Simulation summary

At the LDA level, a selenium substitutional on arsenic (site 1 of 3) in orthorhombic Ga7BAs4Sb4 (Amm2) (substitution level 1/8) shows a theoretical gap between filled and empty levels of 0.000 eV. According to HSE06, a chlorine substitutional on selenium in cubic NaAg3TiSe4 (P-43m) (substitution level 1/16) has a theoretical gap between filled and empty levels of 1.222 eV, a net spin moment of the cell of 1 μB and a largest spin moment on one atom of 0.906 μB. According to HSE06, a ruthenium substitutional on lead in pyrite-type lead dioxide (substitution level 1/8) (remark: doubtful: the moment doesn't fit the electron count, so bands are partly filled on this k-mesh) has a theoretical gap between filled and empty levels of 0.000 eV, a net spin moment of the cell of 2.25 μB and a largest spin moment on one atom of 1.758 μB. At the PBEsol level, a neutral Se vacancy (next to 3 Co) in Sr2CoZnO2Se2 (Cm) (32-atom cell) (remark: doubtful: the cell, or its vacuum, may be too small for this result) shows a theoretical gap between filled and empty levels of 0.000 eV. At the PBEsol0 level, a ruthenium substitutional on aluminum in cubic aluminum nitride (F-43m) (6.25% Ru doping) shows a theoretical gap between filled and empty levels of 0.000 eV, a net spin moment of the cell of 1 μB and a largest spin moment on one atom of 0.514 μB. According to B3PW91, a tantalum substitutional on tungsten (next to 6 Te) in trigonal ordered WS0.5Te1.5 (P-3m1) (substitution level 1/12) has a theoretical gap between filled and empty levels of 0.000 eV. At the PBEsol level, a neutral Se-on-Ge antisite (site 7 of 7) in SnGe7SeTe7 (P1) (32-atom cell) shows a theoretical gap between filled and empty levels of 0.000 eV. According to r2SCAN, neutral antisite tellurium on the germanium sublattice (site 5 of 6) in monoclinic SnGe6STe6 (Cm) (simulation box of 42 atoms) has a theoretical gap between filled and empty levels of 0.000 eV. At the HSE06 level, neutral antisite gallium on the phosphorus sublattice (site 3 of 3) in orthorhombic Ga8P6AsSb (Amm2) (simulation box of 32 atoms) shows a theoretical gap between filled and empty levels of 0.000 eV. At the HSE06 level, neutral interstitial indium in monoclinic In8P6AsSb (Pm) (simulation box of 32 atoms) shows a theoretical gap between filled and empty levels of 0.000 eV. At the PBEsol+D3(BJ) level, a neutral indium-site vacancy in trigonal InGa2Al3P6 (P3m1) (simulation box of 48 atoms) shows a theoretical gap between filled and empty levels of 0.000 eV. According to HSE06, a silicon substitutional on antimony in orthorhombic Cs2TlSb (Imm2) (substitution level 1/9) (remark: doubtful) has a theoretical gap between filled and empty levels of 0.000 eV. According to HSE06+D3(BJ), an antimony substitutional on selenium (next to 3 Zr) in trigonal ZrSn3S6Se2 (P3m1) (substitution level 1/6) (remark: doubtful: a missing or small moment may come from starting with too little spin, or none) has a theoretical gap between filled and empty levels of 0.000 eV, a net spin moment of the cell of 0.000 μB and a largest spin moment on one atom of 0.000 μB. At the revTPSS level, B4PAsSb2 (Pmm2) shows a theoretical gap between filled and empty levels of 0.166 eV. At the HSE06 level, a neutral germanium-site vacancy (next to 4 Ge) in hexagonal SnGe2C (P-6m2) (simulation box of 32 atoms) shows a theoretical gap between filled and empty levels of 0.000 eV. According to PBEsol, neutral antisite zinc on the tellurium sublattice (site 5 of 5) in monoclinic Zn6SeTe5 (Pm) (simulation box of 24 atoms) has a theoretical gap between filled and empty levels of 0.000 eV. At the HSE06 level, an indium substitutional on mercury in tetragonal mercury selenide (P42/mnm) (substitution level 1/16) shows a theoretical gap between filled and empty levels of 0.000 eV. According to HSE06, a cobalt substitutional on mercury in trigonal mercuric oxide (P3221) (8.33% Co doping) has a theoretical gap between filled and empty levels of 1.492 eV, a net spin moment of the cell of 3 μB and a largest spin moment on one atom of 2.669 μB. According to sX-LDA, Mn substituting for Hf in 1T-HfSe2 (P-3m1) (1 in 9) (remark: doubtful: the run may have ended in a false, metastable or unconverged electronic or spin state) has a theoretical gap between filled and empty levels of 0.000 eV, a net spin moment of the cell of 1 μB and a largest spin moment on one atom of 2.458 μB. According to DD-r2SCANH, a selenium substitutional on fluorine (site 3 of 5) in monoclinic SrTaF7 (P21/m) (substitution level 1/28) has a theoretical gap between filled and empty levels of 5.003 eV, a net spin moment of the cell of 1 μB and a largest spin moment on one atom of 0.685 μB. At the r2SCAN level, rhombohedral InGa3N2As2 (R3m) shows a theoretical gap between filled and empty levels of 0.000 eV. At the r2SCAN level, a neutral cesium-site vacancy (10-fold site) in tetragonal Cs3GeF7 (P4/mbm) (simulation box of 44 atoms) shows a theoretical gap between filled and empty levels of 0.000 eV. According to rev-vdW-DF2, rhombohedral Cd3In2O6 (R3m) has a theoretical gap between filled and empty levels of 0.000 eV. According to LDA, an antimony substitutional on osmium in orthorhombic osmium tetrachloride (Cmmm) (substitution level 1/6) (remark: doubtful: the moment doesn't fit the electron count, so bands are partly filled on this k-mesh) has a theoretical gap between filled and empty levels of 0.000 eV. According to vdW-DF2, an aluminum substitutional on zinc (site 2 of 4) in monoclinic HgZn2SSe2 (Pm) (substitution level 1/8) has a theoretical gap between filled and empty levels of 0.000 eV. According to LDA, a rhenium substitutional on germanium in trigonal Ge2As2Te5 (P-3m1) (25% Re doping) (remark: doubtful: the moment doesn't fit the electron count, so bands are partly filled on this k-mesh) has a theoretical gap between filled and empty levels of 0.000 eV. According to TASK, a phosphorus substitutional on oxygen in monoclinic Sr2Bi2O2S3 (C2/m) (substitution level 1/6) has a theoretical gap between filled and empty levels of 0.875 eV. According to HSE06, In substituting for Cd in CdHg3STe3 (R3m) (1 in 4) has a theoretical gap between filled and empty levels of 0.000 eV. According to r2SCAN+SOC, a neutral nitrogen interstitial in tetragonal titanium monotelluride (I41md) (simulation box of 36 atoms) has a theoretical gap between filled and empty levels of 0.000 eV. According to HSE06, Rb2PdF2Cl2 (Pmm2) has a theoretical gap between filled and empty levels of 3.497 eV. At the MS-PBEl level, a neutral cadmium-site vacancy in rhombohedral CdHg3Se2Te2 (R3m) (simulation box of 32 atoms) shows a theoretical gap between filled and empty levels of 0.000 eV. According to r2SCAN+rVV10, a tin substitutional on bismuth (site 1 of 4) in rhombohedral Bi8Te3 (R-3m) (4.17% Sn doping) has a theoretical gap between filled and empty levels of 0.000 eV.